At the r2SCAN+rVV10 with HSE06 band edges level, half-Heusler TaRuSb(110) grown on orthorhombic Sc<sub>2</sub>S<sub>3</sub>(001) shows a hole barrier from TaRuSb into Sc<sub>2</sub>S<sub>3</sub> of 1.30 eV and an electron barrier from Sc<sub>2</sub>S<sub>3</sub> into TaRuSb of 0.613 eV. According to r2SCAN+rVV10 with HSE06 band edges, tetragonal InGaSb<sub>2</sub>(100) [zincblende (110)] grown on monoclinic Cu<sub>2</sub>GeSe<sub>3</sub>(010) has a hole barrier from InGaSb<sub>2</sub> into Cu<sub>2</sub>GeSe<sub>3</sub> of 0.101 eV and an electron barrier from Cu<sub>2</sub>GeSe<sub>3</sub> into InGaSb<sub>2</sub> of -0.270 eV. According to r2SCAN+rVV10 with HSE06 band edges, R-3m Ca2AsI(10-14) on P63/mmc Na3As(0001), fit 3 has a hole barrier from Ca<sub>2</sub>AsI into Na<sub>3</sub>As of -0.171 eV and an electron barrier from Na<sub>3</sub>As into Ca<sub>2</sub>AsI of 1.22 eV. According to r2SCAN+rVV10 with HSE06 band edges, tetragonal Si<sub>3</sub>Ge(112) [diamond structure (110)] grown on SiO<sub>2</sub>(101) [P4<sub>3</sub>2<sub>1</sub>2], coincidence cell 2 has a hole barrier from Si<sub>3</sub>Ge into SiO<sub>2</sub> of 3.96 eV and an electron barrier from SiO<sub>2</sub> into Si<sub>3</sub>Ge of -2.81 eV. At the r2SCAN+rVV10 with HSE06 band edges level, orthorhombic Zn<sub>2</sub>SnO<sub>4</sub>(100) [spinel (110)] grown on monoclinic SrAl<sub>4</sub>O<sub>7</sub>(001) shows a hole barrier from Zn<sub>2</sub>SnO<sub>4</sub> into SrAl<sub>4</sub>O<sub>7</sub> of 0.313 eV and an electron barrier from SrAl<sub>4</sub>O<sub>7</sub> into Zn<sub>2</sub>SnO<sub>4</sub> of -2.46 eV. At the r2SCAN+rVV10 with HSE06 band edges level, Fm-3m CaSe(100) on I4/mmm Ba2SnO4(001) shows a hole barrier from CaSe into Ba<sub>2</sub>SnO<sub>4</sub> of 2.36 eV and an electron barrier from Ba<sub>2</sub>SnO<sub>4</sub> into CaSe of 0.781 eV. According to r2SCAN+rVV10 with HSE06 band edges, orthorhombic GdScO<sub>3</sub>(100) grown on cubic NaCl(110) (remark: 4f levels left out) has a hole barrier from GdScO<sub>3</sub> into NaCl of 1.53 eV and an electron barrier from NaCl into GdScO<sub>3</sub> of 1.13 eV. According to r2SCAN+rVV10 with HSE06 band edges, α-CaF<sub>2</sub>(111) grown on tetragonal Sr<sub>4</sub>P<sub>2</sub>O(110) has a hole barrier from CaF<sub>2</sub> into Sr<sub>4</sub>P<sub>2</sub>O of -7.22 eV and an electron barrier from Sr<sub>4</sub>P<sub>2</sub>O into CaF<sub>2</sub> of 0.368 eV. According to r2SCAN+rVV10 with HSE06 band edges, cubic BP(110) grown on orthorhombic Ba<sub>3</sub>P<sub>4</sub>(100) has a hole barrier from BP into Ba<sub>3</sub>P<sub>4</sub> of -0.493 eV and an electron barrier from Ba<sub>3</sub>P<sub>4</sub> into BP of 0.387 eV. At the r2SCAN+rVV10 with HSE06 band edges level, R-3m RbSmO2(10-11) on Pa-3 MgTe2(110) (remark: 4f levels left out) shows a hole barrier from RbSmO<sub>2</sub> into MgTe<sub>2</sub> of -1.00 eV and an electron barrier from MgTe<sub>2</sub> into RbSmO<sub>2</sub> of 2.14 eV. According to r2SCAN+rVV10 with HSE06 band edges, R-3m KPrO2(0001) on Imma Zn2SnO4(101) [spinel (111)] (remark: 4f levels left out) has a hole barrier from KPrO<sub>2</sub> into Zn<sub>2</sub>SnO<sub>4</sub> of 1.26 eV and an electron barrier from Zn<sub>2</sub>SnO<sub>4</sub> into KPrO<sub>2</sub> of 3.47 eV. At the r2SCAN+rVV10 with HSE06 band edges level, monoclinic InTaO<sub>4</sub>(110) grown on brownmillerite Ca<sub>2</sub>Al<sub>2</sub>O<sub>5</sub>(010), coincidence cell 2 shows a hole barrier from InTaO<sub>4</sub> into Ca<sub>2</sub>Al<sub>2</sub>O<sub>5</sub> of -1.28 eV and an electron barrier from Ca<sub>2</sub>Al<sub>2</sub>O<sub>5</sub> into InTaO<sub>4</sub> of -1.21 eV. At the r2SCAN+rVV10 with HSE06 band edges level, M'-type GdTaO<sub>4</sub>(001) grown on orthorhombic OsAs<sub>2</sub>(010) (remark: 4f levels left out) shows a hole barrier from GdTaO<sub>4</sub> into OsAs<sub>2</sub> of -3.03 eV and an electron barrier from OsAs<sub>2</sub> into GdTaO<sub>4</sub> of 1.32 eV. At the r2SCAN+rVV10 with HSE06 band edges level, Fm-3m MgO(100) on P-4m2 InGaP2(100) [zincblende (110)] shows a hole barrier from MgO into InGaP<sub>2</sub> of -1.96 eV and an electron barrier from InGaP<sub>2</sub> into MgO of 2.96 eV. According to r2SCAN+rVV10 with HSE06 band edges, trigonal MgBe<sub>2</sub>N<sub>2</sub>(10-11) grown on hexagonal GaN(10-10) has a hole barrier from MgBe<sub>2</sub>N<sub>2</sub> into GaN of 0.207 eV and an electron barrier from GaN into MgBe<sub>2</sub>N<sub>2</sub> of 2.43 eV. At the r2SCAN+rVV10 with HSE06 band edges level, F-43m InSb(110) on F-43m TiCoSb(110) shows a hole barrier from InSb into TiCoSb of 0.182 eV and an electron barrier from TiCoSb into InSb of -1.13 eV.